Relaxed structures from a DFT study of these cases:
- an N vacancy with added 2 H near the interface of Si3N4 on the polar faces of Al0.25Ga0.75N
- an N vacancy near the interface of Si3N4 on the polar faces of Al0.25Ga0.75N

They can include metastable forms and reference structures, such as a clean host or a free molecule. Learned potentials proposed many of the starting structures, and made any amorphous part.

A periodic cell (Al20Ga55H23N145Si50, net moment 1 μB), relaxed in r2SCAN:
293
Lattice="11.4786 0 0 -0.4415 11.4701 0 -0.3003 -0.2072 23.7841" pbc="T T T"
H 7.27 10.324 0.012
N 10.198 1.198 0.465
N 0.042 6.634 0.534
N 9.173 4.411 0.673
N 6.988 1.983 0.77
N 3.83 2.717 0.831
N 0.748 3.522 0.835
N 6.09 5.029 0.763
N 2.124 8.9 0.834
N 10.562 9.683 0.813
N 4.305 11.079 0.771
N 1.636 0.418 0.936
N 3.101 5.807 0.936
N 8.303 7.375 0.912
N 5.242 8.043 0.903
N 7.467 10.425 0.997
Ga 8.738 2.5 1.24
Al 0.404 1.679 1.349
Ga 10.14 7.86 1.329
Al 9.249 10.97 1.307
Ga 6.537 0.283 1.42
Ga 3.358 0.895 1.434
Ga 5.688 3.19 1.395
Ga 10.949 4.875 1.399
Ga 7.836 5.576 1.442
Al 4.762 6.271 1.445
Ga 1.791 7.051 1.37
Al 0.838 10.19 1.408
Ga 2.577 4.1 1.454
Ga 6.986 8.635 1.537
Ga 3.9 9.331 1.49
N 8.788 2.52 3.247
N 9.228 10.942 3.225
N 0.358 1.758 3.264
N 10.964 4.849 3.31
N 10.103 7.846 3.289
N 0.861 10.079 3.318
N 6.526 0.212 3.366
N 3.49 0.958 3.379
N 5.661 3.325 3.351
N 2.575 4.06 3.401
N 7.824 5.552 3.365
N 4.823 6.332 3.367
N 1.736 7.115 3.367
N 6.946 8.618 3.446
N 3.896 9.324 3.415
Ga 1.683 0.449 3.915
Ga 10.096 1.247 3.935
Ga 6.998 2.019 3.929
Ga 9.202 4.29 3.949
Al 3.041 5.832 3.922
Ga 10.546 9.654 3.927
Ga 3.903 2.757 3.984
Ga 0.803 3.52 3.963
Al 6.087 5.06 3.968
Ga -0.033 6.612 3.987
Ga 8.332 7.348 3.973
Al 5.214 8.082 4.007
Al 2.136 8.859 3.991
Ga 7.456 10.441 3.962
Ga 4.344 11.148 4.029
N 2.998 5.849 5.849
N 1.695 0.466 5.889
N 10.098 1.234 5.89
N 6.988 1.965 5.902
N 3.898 2.755 5.928
N 0.775 3.548 5.922
N 9.255 4.306 5.903
N 6.107 5.047 5.855
N -0.028 6.563 5.943
N 8.335 7.367 5.914
N 5.188 8.135 5.888
N 2.164 8.856 5.895
N 10.537 9.656 5.884
N 7.421 10.464 5.917
N 4.369 11.135 5.983
Al 6.546 0.222 6.527
Ga 8.763 2.504 6.509
Ga 5.671 3.265 6.532
Ga 2.571 4.054 6.517
Al 10.985 4.808 6.52
Ga 7.874 5.561 6.49
Ga 4.775 6.324 6.51
Al 1.723 7.101 6.489
Ga 10.115 7.877 6.528
Ga 6.972 8.654 6.493
Al 3.891 9.373 6.517
Ga 0.834 10.153 6.544
Ga 9.21 10.925 6.536
Ga 3.453 0.969 6.56
Ga 0.385 1.741 6.556
N 6.534 0.228 8.435
N 11 4.801 8.425
N 7.827 5.558 8.433
N 1.729 7.102 8.388
N 6.934 8.639 8.442
N 3.917 9.339 8.411
N 3.423 1.009 8.531
N 0.42 1.703 8.535
N 8.759 2.512 8.457
N 5.633 3.294 8.497
N 2.616 4.009 8.481
N 4.83 6.321 8.473
N 10.108 7.914 8.487
N 0.853 10.203 8.527
N 9.21 10.928 8.495
Ga 9.205 4.319 9.019
Al 6.109 5.041 9.048
Ga -0.029 6.608 9.027
Ga 8.298 7.372 8.98
Al 5.212 8.097 9.017
Ga 10.088 1.248 9.114
Ga 6.984 2.007 9.092
Al 3.903 2.762 9.099
Ga 0.849 3.517 9.125
Ga 3.027 5.814 9.08
Ga 2.154 8.866 9.114
Ga 7.425 10.421 9.078
Ga 4.31 11.143 9.06
Al 1.722 0.463 9.175
Ga 10.563 9.714 9.171
N 8.316 7.406 10.904
N 5.186 8.091 10.904
N 3.912 2.771 11.005
N 9.211 4.333 10.952
N 6.143 5.017 10.953
N 2.975 5.832 11.028
N -0.01 6.66 10.992
N 7.425 10.425 11.045
N 4.261 11.058 11.01
N 1.697 0.462 11.12
N 10.066 1.317 11.064
N 7.046 1.994 11.072
N 0.829 3.495 11.129
N 2.182 8.81 11.09
N 10.559 9.767 11.252
Ga 10.989 4.861 11.514
Ga 7.881 5.638 11.546
Ga 10.075 7.929 11.463
Ga 6.939 8.624 11.544
Ga 6.465 0.18 11.59
Al 8.787 2.604 11.587
Ga 5.678 3.243 11.631
Ga 4.786 6.277 11.555
Al 3.924 9.28 11.605
Ga 3.492 0.983 11.702
Al 0.351 1.714 11.66
Al 1.716 7.071 11.684
Ga 2.608 4.055 11.779
Ga 9.116 11.051 11.77
Ga 0.949 10.118 11.883
H 0.215 1.549 13.241
H 9.16 8.458 13.18
H 3.845 1.175 13.317
N 6.073 -0.003 13.418
N 8.921 3.021 13.398
N 8.253 5.927 13.439
N 6.799 8.318 13.43
N 10.88 5.189 13.46
N 4.985 6.098 13.462
N 1.614 7.048 13.582
H 10.671 7.747 13.616
N 4.033 8.723 13.576
N 5.561 3.16 13.709
N 2.938 4.236 13.661
N 8.988 0.053 13.816
N 1.527 9.775 13.84
H 0.024 4.461 13.861
Si 9.203 4.638 13.941
Si 8.23 7.563 13.942
H 4.292 9.653 13.948
H 6.532 3.381 13.954
Si 5.392 7.616 14.066
Si 4.537 4.638 14.208
Si 0.056 6.711 14.185
H 0.439 2.627 14.311
Si 2.426 8.351 14.344
Si 5.509 1.336 14.404
H 9.292 11.037 14.36
Si 6.927 11.231 14.495
Si 8.789 1.775 14.569
N 0.548 3.365 15.024
N 7.201 1.427 15.125
Si 2.174 3.868 15.131
Si 0.882 10.593 15.12
N 1.509 0.798 15.37
N 10.654 10.64 15.532
N 9.22 4.373 15.603
N 8.51 7.938 15.636
N 3.373 2.714 15.712
N 4.626 0.434 15.773
N 10.06 1.848 15.77
N 5.69 7.659 15.77
N 6.578 10.198 15.785
N 4.704 4.821 15.94
N -0.333 6.764 15.885
Si 10.605 3.457 16.036
N 2.817 8.048 16.037
Si -0.129 0.81 16.124
Si 3.005 1.157 16.155
H 9.088 5.153 16.233
N 1.951 5.232 16.253
Si 7.041 8.616 16.279
Si 9.828 7.59 16.715
Si 4.538 3.331 16.841
Si 4.382 7.929 16.785
N 1.281 10.028 16.763
Si 5.256 10.867 16.786
H 6.409 2.046 16.908
Si 0.514 5.715 17.046
Si 3.451 5.386 17.055
Si -0.372 10.209 17.159
N 4.249 9.575 17.415
N 11.068 4.192 17.482
Si 2.507 9.168 17.466
N 5.693 2.351 17.577
H 6.81 6.041 17.669
N 2.571 1.351 17.796
N 10.305 8.909 17.78
N -0.163 0.325 17.852
N 9.394 6.441 17.904
N 6.856 0.121 18.03
N 4.063 6.687 17.962
N 7.1 8.764 17.993
N 3.493 3.996 18.053
H 2.012 0.62 18.209
H 8.729 2.133 18.512
N 0.611 6.734 18.455
Si 7.926 5.993 18.627
Si 7.375 10.359 18.73
Si 2.664 2.731 18.798
Si 10.051 3.874 18.922
Si 5.92 1.276 19.011
N 9.625 2.198 18.99
N 8.35 4.432 19.183
Si 10.559 6.506 19.212
N 2.104 8.842 19.195
Si 10.355 0.683 19.282
N 8.981 10.663 19.354
Si 10.11 9.288 19.489
Si 6.502 8.123 19.565
Si 4.275 6.272 19.686
N 4.978 -0.06 19.808
N 1.287 3.027 19.822
Si 1.604 7.264 19.811
N 10.917 4.976 19.932
N 3.804 2.303 19.983
N 5.423 4.901 20.016
N 2.564 5.856 20.137
N 7.5 6.858 20.082
N 4.896 7.921 20.123
N 6.399 2.481 20.225
N 9.897 7.762 20.157
N 6.638 9.751 20.162
Si 7.106 4.053 20.29
N 2.138 0.316 20.365
N -0.032 9.885 20.442
Si 1.716 10.062 20.438
Si 1.117 4.651 20.474
Si 4.893 3.368 20.613
Si 3.772 0.741 20.652
Si 4.781 9.738 20.654
Si 1.122 1.594 20.91
N 10.985 0.931 20.992
H -0.395 10.699 20.957
Si 8.694 7.366 21.316
N 0.703 7.371 21.419
H 0.16 8.233 21.376
N 3.138 9.878 21.526
Si 7.26 10.092 21.765
N 8.366 0.28 22.004
N 7.347 4.327 22.027
N 0.767 4.829 22.183
N 9.545 6.029 22.21
N 8.206 8.743 22.16
H 7.562 0.824 22.343
N 4.071 0.942 22.329
N 4.507 3.648 22.267
N 5.531 10.148 22.253
Si 9.806 1.252 22.377
N 1.665 2.297 22.392
N 10.105 3.034 22.371
H 5.468 6.14 22.387
Si -0.165 6.244 22.506
Si 8.956 4.404 22.686
Si 5.763 4.752 22.797
Si 4.051 10.828 22.81
Si 3.421 2.413 22.897
Si 0.365 3.348 22.898
H 1.899 8.673 23.596
H 10.213 9.453 23.573
H 7.946 7.324 23.685
H 4.971 7.894 23.666

A periodic cell (Al20Ga55H23N145Si50, charge +2, net moment 1 μB), relaxed in r2SCAN:
293
Lattice="11.4786 0 0 -0.4415 11.4701 0 -0.3003 -0.2072 23.7841" pbc="T T T"
H 7.284 10.311 0.022
N 10.197 1.198 0.475
N 0.041 6.631 0.542
N 9.175 4.407 0.682
N 6.992 1.979 0.787
N 3.833 2.714 0.837
N 0.749 3.522 0.841
N 6.092 5.025 0.77
N 2.128 8.897 0.842
N 10.565 9.679 0.822
N 4.306 11.079 0.78
N 1.638 0.415 0.949
N 8.307 7.369 0.923
N 5.247 8.041 0.914
N 3.103 5.804 0.954
N 7.472 10.419 1.008
Ga 8.743 2.497 1.24
Ga 10.142 7.857 1.332
Al 9.253 10.966 1.312
Ga 6.539 0.275 1.42
Ga 3.362 0.893 1.436
Al 0.406 1.677 1.352
Ga 5.69 3.187 1.396
Ga 10.952 4.872 1.401
Ga 7.837 5.571 1.446
Al 4.767 6.268 1.45
Ga 1.793 7.048 1.371
Al 0.842 10.186 1.411
Ga 2.579 4.095 1.456
Ga 6.99 8.63 1.544
Ga 3.905 9.328 1.494
N 9.233 10.935 3.235
N 0.361 1.753 3.272
N 8.796 2.513 3.255
N 10.969 4.844 3.317
N 10.107 7.84 3.298
N 0.864 10.074 3.327
N 6.533 0.203 3.373
N 3.496 0.952 3.386
N 5.667 3.319 3.359
N 2.58 4.052 3.407
N 7.831 5.545 3.374
N 4.831 6.326 3.376
N 1.739 7.111 3.376
N 3.902 9.318 3.423
N 6.955 8.61 3.457
Ga 1.689 0.443 3.908
Ga 10.102 1.24 3.935
Ga 7.002 2.011 3.92
Ga 9.207 4.283 3.947
Al 3.047 5.826 3.913
Ga 10.552 9.647 3.925
Ga 3.908 2.751 3.98
Ga 0.81 3.514 3.958
Al 6.093 5.053 3.97
Ga -0.027 6.607 3.987
Ga 8.338 7.34 3.974
Al 5.221 8.076 4.009
Al 2.142 8.854 3.991
Ga 7.461 10.433 3.962
Ga 4.349 11.141 4.027
N 3.007 5.84 5.849
N 1.7 0.456 5.893
N 10.106 1.223 5.897
N 6.996 1.954 5.902
N 3.904 2.746 5.93
N 0.784 3.538 5.923
N 9.261 4.296 5.91
N 6.117 5.038 5.864
N 8.345 7.357 5.926
N 5.199 8.127 5.897
N 2.17 8.85 5.902
N 10.544 9.648 5.89
N 7.431 10.453 5.925
N -0.022 6.556 5.952
N 4.376 11.127 5.987
Al 6.553 0.211 6.519
Ga 0.394 1.732 6.548
Ga 8.768 2.491 6.499
Ga 5.677 3.251 6.519
Ga 2.579 4.046 6.507
Al 10.995 4.795 6.509
Ga 7.882 5.552 6.486
Ga 4.782 6.315 6.5
Al 1.734 7.092 6.481
Ga 10.126 7.871 6.521
Ga 6.982 8.644 6.489
Al 3.9 9.365 6.513
Ga 0.842 10.145 6.536
Ga 9.218 10.915 6.531
Ga 3.46 0.96 6.551
N 6.545 0.212 8.433
N 11.011 4.784 8.421
N 7.842 5.551 8.447
N 1.744 7.091 8.385
N 3.928 9.326 8.412
N 3.429 0.996 8.527
N 0.428 1.692 8.535
N 8.768 2.494 8.455
N 5.642 3.276 8.491
N 2.625 4.001 8.481
N 4.841 6.309 8.471
N 10.124 7.906 8.498
N 6.952 8.625 8.453
N 0.856 10.189 8.532
N 9.222 10.912 8.501
Ga 9.222 4.295 8.992
Al 6.11 5.021 9.023
Ga -0.01 6.588 8.994
Ga 8.318 7.367 8.972
Al 5.223 8.084 9.008
Ga 4.317 11.133 9.048
Ga 10.1 1.234 9.104
Ga 6.989 1.991 9.079
Al 3.909 2.749 9.088
Ga 0.864 3.503 9.114
Ga 3.042 5.803 9.074
Ga 2.164 8.856 9.101
Ga 7.434 10.412 9.069
Al 1.731 0.452 9.167
Ga 10.573 9.705 9.159
N 9.226 4.306 10.941
N 6.152 4.993 10.938
N 8.362 7.392 10.93
N 5.209 8.075 10.905
N 3.913 2.758 10.998
N 2.998 5.829 11.033
N 0.016 6.629 10.962
N 7.437 10.409 11.042
N 4.268 11.044 10.998
N 1.698 0.446 11.112
N 10.077 1.293 11.061
N 7.051 1.974 11.064
N 0.838 3.486 11.13
N 2.184 8.802 11.081
N 10.562 9.742 11.273
Ga 7.899 5.606 11.419
Ga 10.14 7.895 11.433
Ga 11.002 4.84 11.498
Ga 6.957 8.613 11.528
Ga 6.466 0.162 11.586
Al 8.789 2.572 11.569
Ga 5.678 3.212 11.621
Ga 4.808 6.263 11.55
Al 3.931 9.268 11.586
Ga 3.494 0.965 11.697
Al 0.362 1.701 11.658
Al 1.726 7.064 11.666
Ga 2.622 4.047 11.775
Ga 9.118 11.039 11.767
Ga 0.967 10.116 11.883
H 0.212 1.523 13.235
H 3.806 1.146 13.299
H 9.406 8.206 13.274
N 6.069 -0.023 13.412
N 8.906 2.989 13.383
N 10.772 5.24 13.428
N 6.836 8.319 13.426
N 8.099 5.861 13.485
N 5.103 6.07 13.467
N 1.54 7.082 13.559
N 4.028 8.7 13.558
N 5.554 3.137 13.707
N 2.944 4.289 13.651
H 7.114 5.658 13.739
N 8.998 0.018 13.802
N 1.528 9.797 13.826
H -0.066 4.527 13.892
Si 9.189 4.573 13.944
H 4.279 9.635 13.93
H 6.53 3.327 13.957
Si 8.253 7.609 13.991
Si -0.033 6.786 14.145
Si 5.399 7.633 14.069
Si 4.54 4.628 14.219
H 0.419 2.665 14.27
Si 2.405 8.363 14.344
Si 5.518 1.314 14.412
H 9.303 11.014 14.366
Si 6.927 11.21 14.487
Si 8.797 1.741 14.565
N 0.514 3.437 14.949
N 7.212 1.407 15.11
Si 2.157 3.901 15.113
Si 0.875 10.609 15.115
N 1.491 0.816 15.363
N 10.647 10.639 15.529
N 9.194 4.362 15.601
N 10.071 1.852 15.749
N 3.345 2.735 15.694
N 8.493 7.947 15.66
N 4.618 0.448 15.762
N 5.685 7.664 15.766
N 6.568 10.197 15.785
N 4.704 4.825 15.941
N -0.369 6.794 15.857
Si 10.603 3.462 16.028
N 2.807 8.054 16.019
Si -0.136 0.806 16.133
Si 2.989 1.177 16.145
H 9.074 5.15 16.229
N 1.943 5.256 16.236
Si 7.019 8.627 16.309
Si 9.82 7.605 16.742
N 1.277 10.034 16.749
Si 4.518 3.333 16.84
Si 4.367 7.933 16.781
Si 5.247 10.878 16.792
H 6.405 2.061 16.921
Si 0.505 5.736 17.03
Si 3.439 5.391 17.057
Si -0.373 10.21 17.162
N 4.237 9.581 17.4
N 11.067 4.205 17.463
Si 2.498 9.178 17.47
N 5.673 2.353 17.573
H 6.805 6.047 17.673
N 2.566 1.358 17.787
N 10.297 8.92 17.788
N -0.169 0.327 17.851
N 9.386 6.44 17.904
N 6.84 0.126 18.03
N 3.473 4 18.045
N 4.052 6.695 17.956
N 7.089 8.769 18.007
H 2.035 0.614 18.213
N 0.599 6.749 18.437
H 8.697 2.145 18.582
Si 7.917 5.994 18.637
Si 7.363 10.369 18.742
Si 2.657 2.732 18.802
Si 10.049 3.881 18.919
Si 5.897 1.281 19.018
N 9.632 2.206 18.977
N 8.348 4.434 19.185
Si 10.555 6.511 19.214
N 2.093 8.85 19.191
Si 10.35 0.687 19.287
N 8.971 10.672 19.356
Si 10.099 9.296 19.504
Si 6.494 8.125 19.582
Si 4.268 6.275 19.688
N 4.968 -0.065 19.809
N 1.285 3.028 19.826
Si 1.595 7.27 19.806
N 10.922 4.98 19.923
N 3.812 2.299 19.971
N 5.416 4.903 20.013
N 2.554 5.86 20.126
N 7.494 6.859 20.09
N 4.885 7.924 20.123
N 6.398 2.483 20.224
N 9.886 7.764 20.156
N 6.632 9.755 20.172
Si 7.104 4.054 20.295
N 2.131 0.321 20.362
N -0.04 9.89 20.45
Si 1.708 10.066 20.444
Si 1.117 4.654 20.477
Si 4.889 3.37 20.615
Si 3.765 0.74 20.656
Si 4.771 9.738 20.663
Si 1.117 1.596 20.916
N 10.979 0.933 20.998
H -0.401 10.704 20.967
Si 8.689 7.368 21.324
N 0.694 7.371 21.413
H 0.152 8.234 21.374
N 3.129 9.879 21.531
Si 7.253 10.094 21.776
N 8.36 0.283 22.013
N 7.344 4.327 22.032
N 0.765 4.83 22.184
N 9.543 6.03 22.215
N 8.202 8.745 22.167
H 7.555 0.829 22.345
N 4.066 0.942 22.332
N 4.503 3.648 22.268
N 5.523 10.146 22.261
Si 9.799 1.255 22.381
N 1.662 2.297 22.398
N 10.103 3.035 22.377
H 5.465 6.142 22.396
Si -0.168 6.243 22.507
Si 8.954 4.404 22.691
Si 5.761 4.752 22.801
Si 4.045 10.829 22.816
Si 3.419 2.413 22.902
Si 0.364 3.35 22.902
H 1.904 8.671 23.604
H 10.215 9.449 23.582
H 7.948 7.317 23.696
H 4.978 7.893 23.677

A periodic cell (Al20Ga55H23N145Si50, charge -1), relaxed in r2SCAN:
293
Lattice="11.4786 0 0 -0.4415 11.4701 0 -0.3003 -0.2072 23.7841" pbc="T T T"
H 7.299 10.31 0.012
N 10.198 1.197 0.47
N 0.042 6.629 0.533
N 9.174 4.406 0.674
N 6.994 1.976 0.778
N 3.832 2.71 0.831
N 0.75 3.52 0.833
N 6.093 5.023 0.764
N 2.131 8.894 0.831
N 10.567 9.678 0.813
N 4.307 11.075 0.771
N 1.64 0.412 0.936
N 3.107 5.802 0.938
N 8.308 7.369 0.912
N 5.25 8.038 0.904
N 7.476 10.419 1
Ga 8.746 2.494 1.238
Al 0.409 1.674 1.347
Ga 10.145 7.854 1.326
Al 9.256 10.966 1.311
Ga 6.542 0.271 1.416
Ga 3.363 0.889 1.434
Ga 5.691 3.183 1.393
Ga 2.582 4.093 1.45
Ga 10.952 4.87 1.393
Ga 7.838 5.57 1.441
Al 4.769 6.265 1.445
Ga 1.794 7.044 1.365
Al 0.845 10.184 1.406
Ga 6.993 8.63 1.538
Ga 3.907 9.326 1.49
N 8.8 2.507 3.247
N 9.238 10.931 3.228
N 0.367 1.745 3.264
N 10.973 4.839 3.304
N 10.113 7.837 3.284
N 0.87 10.07 3.315
N 6.539 0.198 3.365
N 3.499 0.947 3.379
N 5.672 3.314 3.351
N 2.586 4.049 3.395
N 7.835 5.542 3.361
N 4.836 6.323 3.365
N 1.746 7.107 3.362
N 6.959 8.608 3.445
N 3.908 9.313 3.414
Ga 1.693 0.437 3.923
Ga 10.107 1.233 3.945
Ga 7.008 2.006 3.931
Ga 9.21 4.279 3.949
Al 3.053 5.822 3.918
Ga 10.558 9.643 3.931
Ga 3.913 2.747 3.986
Ga 0.815 3.509 3.959
Al 6.1 5.05 3.972
Ga -0.023 6.603 3.986
Ga 8.344 7.337 3.976
Al 5.229 8.072 4.012
Al 2.146 8.851 3.992
Ga 7.468 10.428 3.974
Ga 4.356 11.138 4.032
N 3.018 5.832 5.837
N 1.707 0.448 5.893
N 10.111 1.213 5.896
N 7.003 1.948 5.899
N 3.913 2.741 5.925
N 0.791 3.529 5.908
N 9.264 4.29 5.894
N 6.128 5.035 5.855
N -0.013 6.548 5.931
N 8.354 7.352 5.908
N 5.21 8.122 5.889
N 2.178 8.848 5.889
N 10.551 9.642 5.878
N 7.441 10.446 5.925
N 4.386 11.122 5.979
Al 6.565 0.204 6.536
Ga 8.779 2.489 6.52
Ga 5.687 3.252 6.538
Ga 2.584 4.041 6.521
Al 10.999 4.788 6.512
Ga 7.894 5.554 6.509
Ga 4.792 6.309 6.516
Al 1.742 7.086 6.482
Ga 10.132 7.864 6.54
Ga 6.998 8.632 6.517
Al 3.909 9.358 6.521
Ga 3.468 0.955 6.566
Ga 0.398 1.727 6.566
Ga 0.841 10.133 6.566
Ga 9.232 10.901 6.565
N 6.557 0.208 8.436
N 11.013 4.765 8.392
N 7.858 5.555 8.442
N 1.763 7.086 8.357
N 3.944 9.323 8.404
N 3.439 0.991 8.524
N 0.433 1.684 8.53
N 8.779 2.488 8.457
N 5.654 3.28 8.493
N 2.63 3.992 8.475
N 4.855 6.302 8.467
N 10.141 7.892 8.47
N 6.973 8.613 8.457
N 0.854 10.175 8.537
N 9.242 10.888 8.517
Ga 9.23 4.304 9.035
Ga -0.002 6.575 9.017
Al 5.241 8.079 9.024
Ga 10.105 1.217 9.133
Ga 7.003 1.99 9.102
Al 3.918 2.749 9.104
Ga 0.858 3.505 9.136
Al 6.139 5.03 9.06
Ga 3.045 5.802 9.085
Ga 8.365 7.364 9.061
Ga 2.173 8.842 9.112
Ga 7.449 10.399 9.098
Ga 4.328 11.123 9.068
Al 1.733 0.44 9.177
Ga 10.576 9.644 9.26
N 9.227 4.313 10.948
N 0.078 6.569 10.893
N 5.215 8.076 10.9
N 3.93 2.757 11
N 6.174 5.003 10.955
N 3.015 5.814 11.021
N 8.407 7.413 10.966
N 4.28 11.042 11.006
N 1.71 0.447 11.099
N 10.079 1.283 11.076
N 7.059 1.978 11.069
N 0.845 3.463 11.122
N 2.202 8.795 11.064
N 7.442 10.41 11.053
N 10.58 9.704 11.287
Ga 6.482 0.165 11.597
Al 8.804 2.592 11.599
Ga 5.694 3.233 11.634
Ga 11.014 4.856 11.551
Ga 7.917 5.649 11.571
Ga 4.815 6.261 11.556
Ga 6.984 8.595 11.557
Al 3.938 9.256 11.604
Ga 3.498 0.964 11.707
Al 0.369 1.693 11.661
Al 1.719 7.044 11.668
Ga 2.615 4.045 11.776
Ga 9.148 10.992 11.788
Ga 10.232 7.781 11.866
Ga 0.969 10.103 11.878
H 0.235 1.517 13.24
H 3.784 1.155 13.297
N 6.077 0.014 13.42
N 8.886 3.029 13.397
N 10.825 5.222 13.444
N 6.775 8.316 13.431
H 9.061 8.782 13.386
N 8.207 5.952 13.467
N 4.98 6.08 13.46
N 1.523 7.135 13.526
N 4.025 8.707 13.559
N 5.558 3.15 13.72
N 2.927 4.237 13.657
N 8.988 0.059 13.808
N 1.622 9.903 13.794
H 0.024 4.609 13.902
Si 9.202 4.668 13.934
Si 8.265 7.631 13.93
H 4.284 9.635 13.934
H 6.528 3.39 13.956
Si -0.165 7.1 14.044
Si 5.381 7.602 14.059
Si 4.523 4.633 14.213
H 0.403 2.677 14.293
Si 2.383 8.38 14.299
Si 5.547 1.346 14.426
H 9.293 11.053 14.37
H -0.383 8.544 14.508
Si 6.934 11.22 14.493
Si 8.783 1.788 14.566
N 0.526 3.377 15.037
N 7.207 1.417 15.148
Si 2.146 3.89 15.125
Si 0.855 10.614 15.08
N 1.503 0.818 15.373
N 10.627 10.71 15.514
N 9.163 4.362 15.599
N 3.355 2.735 15.716
N 8.465 7.917 15.661
N 4.628 0.459 15.769
N 10.042 1.866 15.773
N -0.438 6.693 15.84
N 5.656 7.659 15.768
N 6.565 10.194 15.787
N 4.691 4.83 15.947
Si 10.569 3.482 16.023
N 2.785 8.069 16.009
Si -0.125 0.856 16.122
Si 2.997 1.173 16.143
H 9.053 5.164 16.206
N 1.935 5.241 16.253
Si 7.015 8.601 16.276
Si 9.809 7.572 16.692
N 1.241 10.036 16.729
Si 4.522 3.342 16.843
Si 4.342 7.941 16.764
Si 5.241 10.869 16.773
H 6.396 2.057 16.913
Si 0.462 5.731 16.974
Si 3.424 5.391 17.053
Si -0.412 10.223 17.119
Si 2.47 9.182 17.428
N 4.218 9.59 17.401
N 11.039 4.187 17.482
N 5.681 2.363 17.583
H 6.773 6.047 17.692
N 2.575 1.348 17.797
N 10.278 8.921 17.758
N -0.176 0.337 17.852
N 9.362 6.451 17.917
N 6.842 0.123 18.03
N 4.031 6.7 17.955
N 7.067 8.765 17.995
N 3.481 4.003 18.064
H 1.986 0.626 18.184
N 0.58 6.735 18.423
H 8.729 2.131 18.485
Si 7.904 5.997 18.631
Si 7.359 10.357 18.723
Si 2.648 2.733 18.794
Si 10.035 3.879 18.908
Si 5.913 1.278 19.005
N 9.599 2.201 19.009
N 8.329 4.434 19.186
Si 10.538 6.508 19.194
N 2.081 8.85 19.174
Si 10.339 0.685 19.271
N 8.964 10.665 19.353
Si 10.1 9.29 19.462
Si 6.484 8.124 19.56
Si 4.248 6.281 19.671
N 4.968 -0.052 19.812
N 1.267 3.027 19.819
Si 1.576 7.267 19.769
N 10.897 4.982 19.931
N 3.772 2.314 20.002
N 5.404 4.91 20.025
N 2.538 5.862 20.123
N 7.481 6.864 20.095
N 4.877 7.926 20.12
N 6.376 2.484 20.229
N 9.886 7.769 20.151
N 6.625 9.753 20.163
Si 7.089 4.053 20.287
N 2.126 0.316 20.369
N -0.046 9.887 20.432
Si 1.699 10.06 20.422
Si 1.095 4.657 20.456
Si 4.873 3.375 20.61
Si 4.768 9.739 20.646
Si 3.757 0.745 20.65
Si 1.111 1.596 20.905
N 10.972 0.933 20.997
H -0.412 10.694 20.953
Si 8.684 7.377 21.306
N 0.689 7.374 21.409
H 0.14 8.233 21.363
N 3.126 9.877 21.521
Si 7.25 10.092 21.76
N 8.356 0.281 22.013
N 7.339 4.323 22.03
N 0.759 4.83 22.176
N 9.534 6.035 22.214
N 8.198 8.747 22.168
H 7.553 0.826 22.349
N 4.06 0.938 22.331
N 4.501 3.648 22.273
N 5.521 10.145 22.254
Si 9.798 1.255 22.366
N 1.657 2.296 22.393
N 10.099 3.036 22.376
H 5.463 6.142 22.398
Si -0.173 6.246 22.49
Si 8.95 4.407 22.681
Si 5.759 4.75 22.794
Si 4.041 10.823 22.803
Si 3.414 2.411 22.893
Si 0.362 3.351 22.892
H 1.905 8.669 23.593
H 10.214 9.449 23.573
H 7.952 7.318 23.685
H 4.981 7.891 23.667
